r²SCAN predicts that oxygen interstitial (O_i) in low-density amorphous InGaZnO4, density 5.24 g/cc (charge -2, as an oxide ion, with O bonded to Ga at 1.82 Å, Ga at 1.97 Å, In at 2.19 Å) (remark: a learned potential made the glass) has a largest harmonic vibrational wavenumber with only the defect atoms free to move of 687 cm^-1 and an AIM charge q(O) of that atom of -1.31 e.